WSSe in P-3m1 (-2.4% biaxial strain in the (0001) plane) was studied in PET-OMat-S+D3(BJ) (machine-learned potential), where its total energy per atom referenced to zero strain equals 17.57 meV per atom and its average in-plane stress (tensile positive) equals -6.466 GPa.

Ba2LaAg3O6 in P4/mmm, no. 123 (biaxially strained by +4.5% in the (110) plane, cell otherwise fixed) was studied in DFT (PBEsol), where its total energy per atom referenced to zero strain equals 36.35 meV per atom and its average in-plane stress (tensile positive) equals 6.961 GPa.

Within PBE+D3, PbZn3Se2Te2 in Cm (+2.4% biaxial strain in the (010) plane) is found to have a total energy per atom referenced to zero strain of 6.038 meV per atom and an average in-plane stress (tensile positive) of 1.367 GPa.

Pb7S4Se3 in R-3m, no. 166 (-3% uniaxial strain parallel to [11-20]) was studied in DFT (PBE), where its total energy per atom referenced to zero strain equals 5.004 meV per atom and its uniaxial stress (+ tensile, − compressive) equals -1.885 GPa.

Ca3SbN in Pm-3m (+2% uniaxial strain along [110], other dimensions held) was studied in DFT (PBEsol), where its total energy per atom referenced to zero strain equals 3.537 meV per atom and its uniaxial stress (+ tensile, − compressive) equals 2.507 GPa.

ordered Ta3Ge0.5Si0.5 in Pm-3, no. 200 ((001) in-plane biaxial strain of -2%) was studied in MACE-MPA-0 (machine-learned potential), where its total energy per atom referenced to zero strain equals 20.16 meV per atom and its average in-plane stress (tensile positive) equals -10.48 GPa.

Within DFT (PBEsol), Li2SnN2 in P-3m1, no. 164 (+1% uniaxial strain parallel to [0001]) is found to have a total energy per atom referenced to zero strain of 0.457 meV per atom.

Within DFT (PBE), Hg2SeTe in P-4m2 (+1.8% shear strain between [110] and [001]) is found to have a total energy per atom referenced to zero strain of 0.586 meV per atom and a shearing stress (τ) of 0.321 GPa.

rutile (titanium(IV) oxide) (-1.2% uniaxial strain parallel to [001]) was studied in DFT (PBE), where its total energy per atom referenced to zero strain equals 1.800 meV per atom and its uniaxial stress (+ tensile, − compressive) equals -4.620 GPa.

Within CHGNet 0.3.0 (machine-learned potential), rock-salt lanthanum monoarsenide in Fm-3m, no. 225 ((001) in-plane biaxial strain of -3.6%) is found to have a total energy per atom referenced to zero strain of 22.38 meV per atom and an average in-plane stress (tensile positive) of -3.971 GPa.

Within PW91, Pb3Se2Te in P-3m1, no. 164 ((0001) in-plane biaxial strain of +1.5%) is found to have a total energy per atom referenced to zero strain of 2.835 meV per atom and an average in-plane stress (tensile positive) of 0.957 GPa.

W4Se7Te in Cm (+2.4% biaxial strain in the (100) plane) was studied in PET-OMat-S+D3(BJ) (machine-learned potential), where its total energy per atom referenced to zero strain equals 14.91 meV per atom and its average in-plane stress (tensile positive) equals 4.678 GPa.

AgBiOTe in P4/nmm, no. 129 (+2.25% [100]/[001] shear strain) was studied in PET-OMAD-S (machine-learned potential), where its total energy per atom referenced to zero strain equals 1.016 meV per atom and its shearing stress (τ) equals 0.670 GPa.

Within Stillinger-Weber (force field), ordered Hg0.25Zn0.75S0.75Se0.25 in P3m1, no. 156 (+3% uniaxial strain parallel to [1-100]) is found to have a total energy per atom referenced to zero strain of 5.133 meV per atom and a uniaxial stress (+ tensile, − compressive) of 2.571 GPa.

Within MACE-MPA-0 (machine-learned potential), Nb3Mo3C4 in P4mm, no. 99 ((001) in-plane biaxial strain of +0.8%) is found to have a total energy per atom referenced to zero strain of 2.767 meV per atom and an average in-plane stress (tensile positive) of 4.413 GPa.

BeZnSTe in Cm, no. 8 ((001) in-plane biaxial strain of +0.8%) was studied in MACE-MPA-0 (machine-learned potential), where its total energy per atom referenced to zero strain equals 0.776 meV per atom and its average in-plane stress (tensile positive) equals 0.731 GPa.

Within DFT (PBEsol), B20 cobalt monosilicide ((001) in-plane biaxial strain of -4.5%) is found to have a total energy per atom referenced to zero strain of 66.78 meV per atom and an average in-plane stress (tensile positive) of -23.77 GPa.

Within DFT (PBEsol), SnSi6C7 in R3m (-2.4% uniaxial strain along [0001]) is found to have a total energy per atom referenced to zero strain of 10.16 meV per atom and a uniaxial stress (+ tensile, − compressive) of -12.22 GPa.

Within r²SCAN+rVV10, boron nitride in P-6m2, no. 187 ((0001) in-plane biaxial strain of +3%) is found to have a total energy per atom referenced to zero strain of 51.33 meV per atom and an average in-plane stress (tensile positive) of 29.66 GPa.

Within DFT (PBE), Ba2CaMoO6 in Fm-3m, no. 225 ((001) in-plane biaxial strain of +3%) is found to have a total energy per atom referenced to zero strain of 17.77 meV per atom and an average in-plane stress (tensile positive) of 6.127 GPa.

Within GFN1-xTB (tight binding), 4H-carborundum in P63mc, no. 186 ((0001) in-plane biaxial strain of +0.5%) is found to have a total energy per atom referenced to zero strain of 0.861 meV per atom and an average in-plane stress (tensile positive) of 2.420 GPa.

Within rev-vdW-DF2, a sheet of GeSc2SeTe3 (-0.5% biaxial strain in its plane) is found to have a total energy per atom referenced to zero strain of 0.446 meV per atom and an average in-plane stress (tensile positive) of -0.629 N/m.

An ultrathin sheet of molybdenum(IV) selenide (+0.5% in-plane uniaxial strain perpendicular to the shortest lattice vector) was studied in Stillinger-Weber (force field), where its total energy per atom referenced to zero strain equals 0.253 meV per atom and its σ_2D (uniaxial, tensile positive) equals 0.514 N/m.

LaPb2NbO6 in Amm2 (+1.5% biaxial strain in the (001) plane, other dimensions held) was studied in MACE-MPA-0+D3(BJ) (machine-learned potential), where its total energy per atom referenced to zero strain equals 4.091 meV per atom and its average in-plane stress (tensile positive) equals 2.356 GPa.

ordered ZnS0.5Se0.5 in P-4m2, no. 115 (ε = +2.4% along [001], all other strain components zero) was studied in DFT-LDA, where its total energy per atom referenced to zero strain equals 3.803 meV per atom and its uniaxial stress (+ tensile, − compressive) equals 2.487 GPa.

Pt5PdGe2Si in Amm2, no. 38 (-1.5% uniaxial strain parallel to [010]) was studied in PET-OMat-S (machine-learned potential), where its total energy per atom referenced to zero strain equals 1.015 meV per atom and its uniaxial stress (+ tensile, − compressive) equals -1.523 GPa.

Within PET-OMat-S+D3(BJ) (machine-learned potential), trigonal elemental selenium in P3221, no. 154 ((10-10) in-plane biaxial strain of -1.2%) is found to have a total energy per atom referenced to zero strain of 1.036 meV per atom and an average in-plane stress (tensile positive) of -0.550 GPa.

Within MACE-MPA-0+D3(BJ) (machine-learned potential), ordered Ba0.5Sr0.5ZrO3 in P4/mmm, no. 123 ((110) in-plane biaxial strain of -2.4%) is found to have a total energy per atom referenced to zero strain of 16.90 meV per atom and an average in-plane stress (tensile positive) of -7.891 GPa.

An ultrathin sheet of AgBiCl4 (+2% uniaxial strain along the shortest lattice vector) was studied in DFT (PBEsol), where its total energy per atom referenced to zero strain equals 1.250 meV per atom and its σ_2D (uniaxial, tensile positive) equals 0.475 N/m.

Within r2SCAN meta-GGA, Pb3S2Se in I4/mmm (+1.5% uniaxial strain along [001]) is found to have a total energy per atom referenced to zero strain of 2.343 meV per atom and a uniaxial stress (+ tensile, − compressive) of 1.757 GPa.

Within DFT (PBEsol), Al3P2As in P3m1, no. 156 (-0.5% uniaxial strain parallel to [0001]) is found to have a total energy per atom referenced to zero strain of 0.244 meV per atom and a uniaxial stress (+ tensile, − compressive) of -0.694 GPa.

Within BLYP, Mg2ZnO3 in P-3m1, no. 164 (-2.4% uniaxial strain parallel to [0001]) is found to have a total energy per atom referenced to zero strain of 5.442 meV per atom and a uniaxial stress (+ tensile, − compressive) of -6.897 GPa.